When zirconium disilicide (ZrSi₂) in Cmcm, orthorhombic ([100] axis strained by +2.25%, remaining dimensions unchanged) is calculated with r2SCAN, the strain energy per atom is 6.383 meV/atom and the tension-positive uniaxial stress is 5.337 GPa.
We ran SevenNet-0 (machine-learned potential) on Co2Ga3 in P-3m1 (+2% uniaxial strain along [0001]) and found that its volume per atom is 13.8 Å³/atom.
When RbNiO₆I in P312, trigonal (at 1.5 GPa) is calculated with r2SCAN, the electron effective mass is 3.08 m_e.
When triberyllium dinitride (Be₃N₂) in P6₃/mmc, hexagonal (biaxial ε_∥ = +3%, (0001) plane) is calculated with PBEsol, the harmonic average of the effective mass of holes over crystal directions is 0.777 m_e, the strain energy per atom is 19.68 meV/atom and the mean in-plane stress σ_∥ (positive = tensile) is 14.99 GPa.
We ran PBEsol+SOC on K2NiF4-type La₂NiO₄ (+4.5% uniaxial strain parallel to [001]) (remark: not the ground state) and found that its magnetic moment is 0.10 μB/atom.
We ran PBEsol on Mn2Fe5Pd in Imm2 (remark: not the ground state) and found that its heat of formation is 0.06 eV/atom.
We ran PBEsol on Cs2SF2Br4 in I4/mmm and found that its heat of formation is -1.39 eV/atom.
When Mo₅Mn₃ in P4/mmm, tetragonal is calculated with PET-OMat-S (machine-learned potential), the bulk modulus K is 163 GPa.
We ran MACE-MPA-0 (machine-learned potential) on MgSc₂HfO₆ in R3, rhombohedral and found that its elastic stiffness c44 is 78.59 GPa, its isotropic Poisson ratio (VRH) is 0.282, its polycrystalline longitudinal elastic wave velocity v_l is 6.887 km s⁻¹, its v_t (polycrystal) is 3.795 km s⁻¹ and its Debye characteristic temperature from elastic data is 552.0 K.
We ran PBE0 on HfTi3O8 in Cm (+2% biaxial strain in the (100) plane, other dimensions held) and found that its calculated direct band gap is 4.756 eV.
We ran PET-OMat-S (machine-learned potential) on Nb₅Ta₄Co in P4/mmm, tetragonal and found that its volume per atom is 17.5 Å³/atom.
When tungstia (WO₃) in Pbcn, orthorhombic (biaxial ε_∥ = -3%, (001) plane) is calculated with r2SCAN+rVV10+SOC, the mean in-plane stress σ_∥ (positive = tensile) is -3.776 GPa.
We ran rSCAN on Ge2SiC in R-3m and found that its mean density of states in a window of roughly ±0.2 eV centred on E_F is 0.189 states/eV per atom.
We ran PET-OMAD-S (machine-learned potential) on Mg₂CaBN₃ in P6₃/mmc, hexagonal and found that its heat of formation is -0.89 eV/atom.
When KClF6 in R-3m (+1.6% biaxial strain in the (11-20) plane, other dimensions held) is calculated with r2SCAN, the strain energy per atom is -0.067 meV/atom and the mean in-plane stress σ_∥ (positive = tensile) is 0.661 GPa.
When Hf₂TiN in Cmmm, orthorhombic is calculated with HSE12s, the calculated E_gap is 0.00 eV.